Computed values

Task: estimate the scalar-relativistic r²SCAN result for an isolated system of one neutral beryllium atom and one neutral osmium atom (lowest-energy electronic state found).
Answer: highest occupied molecular orbital (HOMO) energy at r = 1.6 Å -4.51 eV and highest occupied molecular orbital (HOMO) energy at r = 1.8 Å -4.32 eV

Q: What does RPBE//rev-vdW-DF2 give for AlCl3 adsorbed on the W(110) surface (remark: the same calculation in rev-vdW-DF2 missed its lab check; some starts fell apart, so it may be short-lived)?
A: The adsorption energy E_ads (negative = bound) is -1.43 eV and the energy of formation from Al(s), HCl(g) and H2(g) is -4.31 eV.